Simulation summary

[RPBE ΔSCF on r2SCAN+rVV10 geometries] bare Ru(0001), surface Ru atom (bonded to 9 Ru, and to Si of the adsorbate; level with the adsorbate-free surface's top heavy atom) beside reacted SiMe2Cl2 (split into C2H6ClSi (on Ru) and Cl (on Ru)), coverage 0.99 per nm² (remark: its lab check passed, but had no case like this; other products may be lower): Ru 3d5/2 core-level binding energy (CLBE, Fermi-level reference, aligned to one measured peak) = 279.62 eV, binding energy offset of the ruthenium 3d5/2 photoemission peak from the substrate's own peak = -0.37 eV
[RPBE ΔSCF on r2SCAN+rVV10 geometries] clean RuAl(110) slab, surface Ru atom (bonded to 6 Al and 4 Ru, and to 2 C of the adsorbate; 0.2 Å above the adsorbate-free surface's top heavy atom) beside intact adsorbed Mo(CO)6, coverage 1.00 per nm² (remark: its lab check passed, but had no case like this; its calibration, in a metal, may not carry over; at best metastable, as a reacted form is lower): Ru 3d5/2 core-level binding energy (CLBE, Fermi-level reference, aligned to one measured peak) = 279.20 eV